r2SCAN+rVV10 shifted to the HSE06 gap predicts that C7H4Cu2N6 [P212121] has a n(0) of 1.97, an electronic contribution to the dielectric constant of 3.88, a refractive index at 589 nm of 2.06, a birefringence Δn at long wavelengths of 0.158, a birefringence Δn at 589 nm of 0.188 and an Abbe number of 12. r2SCAN+rVV10 shifted to the HSE06 gap gives monoclinic C7H2Br2FN [P21/c, #14] a n(0) of 1.86, an electronic contribution to the dielectric constant of 3.47, a refractive index at 589 nm of 1.92, a birefringence Δn at long wavelengths of 0.511, a birefringence Δn at 589 nm of 0.578 and an Abbe number of 19. r2SCAN shifted to the HSE06 gap predicts that monoclinic MgAl2B28 [Cm, #8] has a n(0) of 3.05, an electronic contribution to the dielectric constant of 9.29, a refractive index at 589 nm of 3.40, a birefringence Δn at long wavelengths of 0.077, a birefringence Δn at 589 nm of 0.187 and a direct optical absorption onset E_onset at 1 μm⁻¹ of 1.80 eV. r2SCAN shifted to the HSE06 gap gives hexagonal GdHTe [P-6m2, #187] a n(0) of 3.02, an electronic contribution to the dielectric constant of 9.09, a refractive index at 589 nm of 3.42, a birefringence Δn at long wavelengths of 0.158, a birefringence Δn at 589 nm of 0.172 and a direct optical absorption onset E_onset at 1 μm⁻¹ of 2.41 eV. r2SCAN+rVV10 shifted to the HSE06 gap predicts that Na3PaV2Te6 [C2/m] has a n(0) of 2.73, an electronic contribution to the dielectric constant of 7.47, a refractive index at 589 nm of 3.40, a birefringence Δn at long wavelengths of 0.331, a birefringence Δn at 589 nm of 0.828 and a direct optical absorption onset E_onset at 1 μm⁻¹ of 1.99 eV. r2SCAN+rVV10 shifted to the HSE06 gap gives monoclinic KLiZrSe3 [P21/m, #11] a n(0) of 2.52, an electronic contribution to the dielectric constant of 6.36, a refractive index at 589 nm of 3.08, a birefringence Δn at long wavelengths of 0.312, a birefringence Δn at 589 nm of 0.999 and a direct optical absorption onset E_onset at 1 μm⁻¹ of 1.97 eV. r2SCAN shifted to the HSE06 gap gives monoclinic Ag2NbO2(PO4) [C2/m, #12] a n(0) of 1.96, an electronic contribution to the dielectric constant of 3.83, a refractive index at 589 nm of 2.00, a birefringence Δn at long wavelengths of 0.133, a birefringence Δn at 589 nm of 0.147 and an Abbe number of 30. r2SCAN shifted to the HSE06 gap predicts that MgAl2SnO6 [R3] has a n(0) of 1.80, an electronic contribution to the dielectric constant of 3.23, a refractive index at 589 nm of 1.82, a birefringence Δn at long wavelengths of 0.035, a birefringence Δn at 589 nm of 0.037 and an Abbe number of 55. r2SCAN+rVV10 shifted to the HSE06 gap gives monoclinic Cs2Gd6N2Te7 [C2/m, #12] a n(0) of 2.59, an electronic contribution to the dielectric constant of 6.73, a refractive index at 589 nm of 2.78, a birefringence Δn at long wavelengths of 0.152, a birefringence Δn at 589 nm of 0.164 and a direct optical absorption onset E_onset at 1 μm⁻¹ of 1.49 eV. r2SCAN shifted to the HSE06 gap predicts that juangodoyite Na2Cu(CO3)2 [P21/c] has a n(0) of 1.61, an electronic contribution to the dielectric constant of 2.59, a refractive index at 589 nm of 1.63, a birefringence Δn at long wavelengths of 0.163, a birefringence Δn at 589 nm of 0.178 and an Abbe number of 36. r2SCAN shifted to the HSE06 gap predicts that triclinic Rb6CuSi2O8 [P-1, #2] has a n(0) of 1.59, an electronic contribution to the dielectric constant of 2.53, a refractive index at 589 nm of 1.61, a birefringence Δn at long wavelengths of 0.061, a birefringence Δn at 589 nm of 0.072 and an Abbe number of 47. r2SCAN+U shifted to the HSE06 gap gives orthorhombic RbSrTiF6 [Imma, #74] a n(0) of 1.46, an electronic contribution to the dielectric constant of 2.13, a refractive index at 589 nm of 1.47, a birefringence Δn at long wavelengths of 0.031, a birefringence Δn at 589 nm of 0.032 and an Abbe number of 74. r2SCAN+rVV10 shifted to the HSE06 gap gives monoclinic BaBiAuSe3 [P21/m, #11] a n(0) of 3.05, an electronic contribution to the dielectric constant of 9.31, a refractive index at 589 nm of 3.53, a birefringence Δn at long wavelengths of 0.134, a birefringence Δn at 589 nm of 0.164 and a direct optical absorption onset E_onset at 1 μm⁻¹ of 1.38 eV. r2SCAN+U shifted to the HSE06 gap gives Ba2CuZnFe2F14 [C2/c] a n(0) of 1.52, an electronic contribution to the dielectric constant of 2.32, a refractive index at 589 nm of 1.53, a birefringence Δn at long wavelengths of 0.017, a birefringence Δn at 589 nm of 0.018 and an Abbe number of 81. r2SCAN+rVV10 shifted to the HSE06 gap predicts that CaPb3S4 [Cmmm] has a n(0) of 3.20, an electronic contribution to the dielectric constant of 10.3, a refractive index at 589 nm of 3.73, a birefringence Δn at long wavelengths of 0.046, a birefringence Δn at 589 nm of 0.114 and a direct optical absorption onset E_onset at 1 μm⁻¹ of 1.35 eV. r2SCAN shifted to the HSE06 gap predicts that trigonal MgTaNbO6 [P-31c, #163] has a n(0) of 2.11, an electronic contribution to the dielectric constant of 4.45, a refractive index at 589 nm of 2.17, a birefringence Δn at long wavelengths of 0.204, a birefringence Δn at 589 nm of 0.223 and an Abbe number of 28.